monoclinic Cd6SeS3Te2 (#5) by LDA (remark: doubtful: it includes the strain energy of another functional's geometry) => Cd3Se2Te–Cd3S2Te mixing energy (I-4m2 endmembers as reference) 1.115 meV per atom